First-principles data

formula, space group, case, functional, remark, ratio to the clean film's ballistic conductance (along the same crystal direction)
scandium trialuminide, "Pm-3m, #221", "freestanding 0.71 nm thick membrane with (111) surface orientation, made, 3 atomic layers, with 3.5 O atoms/nm² adsorbed in an ordered layer on the top face, 300 K, current along [10-1]", PBEsol on rescaled r2SCAN geometries, not checked against measurements; for the clean film: very sensitive to the Fermi level, 1.34